Mn3CrBa2P4 (space group P42/mcm) was studied in HSE06 hybrid DFT, where its calculated energy band gap equals 0.0 eV. Within r²SCAN+rVV10, TlKBr4 (space group I41/a) is found to have a magnetic moment per atom of 0.0 μB/atom. Si3PCl (space group Pmn21) was studied in r²SCAN+rVV10, where its calculated energy band gap equals 1.2 eV. Within HSE06 hybrid DFT, AlPO4 (space group C2/m) is found to have a calculated energy band gap of 7.2 eV. Measurements on AlPO4 (phase not stated) find an optical gap of 8.1 eV. Fe4CoPd3Al8 (space group I4/mmm) was studied in r²SCAN+rVV10, where its B_0 equals 150 GPa. Within r²SCAN+rVV10, CsTlGe2Te3 (space group P213) is found to have a ρ of 5.41 g cm⁻³, a decomposition energy ΔE_d (compound minus competing phases) of 142 meV atom⁻¹ and a cohesive energy E_c of 2.98 eV per atom. SnIr6ScB (space group F-43m) was studied in r2SCAN meta-GGA, where its formation energy equals -0.5 eV per atom. Within r²SCANh, LiAgTi2N2S2 (space group Pmm2) is found to have a magnetic moment per atom of 0.0 μB/atom. Within r2SCAN meta-GGA, CaZnS2 (space group Cmc21) is found to have a magnetic moment per atom of 0.0 μB/atom. Within r2SCAN meta-GGA, ordered Ba1.5Sr0.5MgIrO6 (space group Pn-3m) is found to have a formation energy of -2.3 eV per atom. La3O4 (space group P63/mmc) was studied in r2SCAN meta-GGA, where its mean atomic volume equals 19 A^3/atom. MgAuO5N (space group P-1) (non-spin-polarized) was studied in r²SCAN+rVV10, where its mean atomic volume equals 14 A^3/atom. Within r2SCAN meta-GGA, Cu2Ba2Se3 (space group Pnma) is found to have a calculated minimum direct energy gap of 1.39 eV. Ca2CuFeO3S (space group P4/nmm) was studied in HSE06 hybrid DFT, where its calculated energy band gap equals 2.5 eV. MoGe3P5 (space group P-1) was studied in r2SCAN meta-GGA, where its formation energy equals -0.1 eV per atom. ZnO (space group I-43m) was studied in r2SCAN meta-GGA, where its formation energy equals -1.5 eV per atom. As measured, ZnO (zincite, P63mc) has a formation enthalpy of -1.803 eV/atom (298 K). Within r2SCAN meta-GGA, TiGeF8 (space group R-3) is found to have a magnetic moment per atom of 0.0 μB/atom. Pd2Co3V (space group C2/m) was studied in r2SCAN meta-GGA, where its mean atomic volume equals 13 A^3/atom. Ni2GaAlS5 (space group R3m) was studied in r²SCAN+rVV10, where its formation energy equals -0.8 eV per atom. Within r2SCAN meta-GGA, monazite-type CaSeO4 is found to have a ρ of 3.86 g cm⁻³, a decomposition energy ΔE_d (compound minus competing phases) of 342 meV atom⁻¹ and a cohesive energy E_c of 4.14 eV per atom. When CaSeO4 (tetragonal, I41/a) is measured, the density is 3.93 g/cm³. Zn3O5C (space group P21) was studied in r²SCAN+rVV10, where its ρ equals 5.21 g cm⁻³, its decomposition energy ΔE_d (compound minus competing phases) equals 49 meV atom⁻¹ and its cohesive energy E_c equals 4.59 eV per atom. AlMn2Ge2 (space group Cmce) was studied in r2SCAN meta-GGA, where its mean atomic volume equals 14 A^3/atom. Within HSE06 hybrid DFT, MnAcLa2PO3Te (space group P4/nmm) is found to have a largest site-resolved magnetic moment of 4.13 μB, a saturation magnetisation μ_0M_s of 0.00 T and an energy advantage of parallel spin alignment over the best alternative arrangement of -404 meV per magnetic atom. The (105) surface plane of IrFeCaSi2 (space group I-4m2) was studied in r2SCAN meta-GGA, where its surface formation energy equals 1.5 J/m2.